RPBE on r2SCAN+rVV10 geometries gives (001)-oriented polar orthorhombic Hf₀.₅Zr₀.₅O₂ (space group Pca2_1) between short-circuited oxygen-terminated RuO₂(100) electrodes (8 cation planes thick, ordered alloy, rutile RuO2 strained to fit the film, abrupt single-domain model, polarization counted from cubic fluorite, with 1/2 H added for each outermost cation at its top interface, polarized away from the top interface) (remark: not checked against measurements; sensitive to spin) an out-of-plane electric field in the film (negative when opposite to the polarization) of -5.7 MV/cm.